We ran r2SCAN meta-GGA on cubic indium telluride InTe (space group Fm-3m, #225) and found that its logarithmic mean energy of the phonons that couple in r2SCAN is 8.2 meV, its London penetration depth without defects in r2SCAN is 40 nm, its coherence length without defects in r2SCAN is 240 nm, its spread of the superconducting gap over the Fermi surface in r2SCAN is 28 % and its product of λ and the phonons' mean square energy in r2SCAN is 70 meV².
We ran r2SCAN meta-GGA on orthorhombic praseodymium rhenium silicide PrRe<sub>2</sub>Si<sub>2</sub> (space group Imma, #74) and found that its logarithmic mean energy of the phonons that couple in r2SCAN is 18.4 meV and its product of λ and the phonons' mean square energy in r2SCAN is 156 meV².
When hexagonal vanadium rhodium carbide V<sub>2</sub>RhC (space group P6<sub>3</sub>/mmc, #194) is calculated with r2SCAN meta-GGA, the logarithmic mean energy of the phonons that couple in r2SCAN is 26.6 meV, the London penetration depth without defects in r2SCAN is 53 nm, the coherence length without defects in r2SCAN is 333 nm, the spread of the superconducting gap over the Fermi surface in r2SCAN is 58 % and the product of λ and the phonons' mean square energy in r2SCAN is 544 meV².
When hexagonal Ba-Ag-Au compound Ba<sub>3</sub>Ag<sub>2</sub>Au<sub>3</sub> (space group P-62m, #189) is calculated with r2SCAN meta-GGA, the logarithmic mean energy of the phonons that couple in r2SCAN is 6.5 meV and the product of λ and the phonons' mean square energy is 13.07 meV².
When tetragonal tantalum vanadium carbide TaV<sub>2</sub>C (space group P4/nmm, #129) is calculated with r2SCAN meta-GGA, the logarithmic mean energy of the phonons that couple in r2SCAN is 22.1 meV, the London penetration depth without defects in r2SCAN is 66 nm, the coherence length without defects in r2SCAN is 31 nm, the spread of the superconducting gap over the Fermi surface in r2SCAN is 59 % and the product of λ and the phonons' mean square energy in r2SCAN is 592 meV².
When cubic lanthanum mercury telluride La<sub>4</sub>HgTe<sub>3</sub> (space group Pm-3m, #221) is calculated with r2SCAN meta-GGA, the logarithmic mean energy of the phonons that couple in r2SCAN is 10.0 meV and the product of λ and the phonons' mean square energy in r2SCAN is 34 meV².
When YRe2SiC (space group Pnma) is calculated with r2SCAN meta-GGA, the logarithmic mean energy of the phonons that couple in r2SCAN is 20.6 meV and the product of λ and the phonons' mean square energy in r2SCAN is 304 meV².
We ran r2SCAN meta-GGA on V2AlC MAX phase (space group P63/mmc) and found that its logarithmic mean energy of the phonons that couple in r2SCAN is 33.2 meV, its London penetration depth without defects in r2SCAN is 56 nm, its coherence length without defects in r2SCAN is 1411 nm and its product of λ and the phonons' mean square energy in r2SCAN is 654 meV².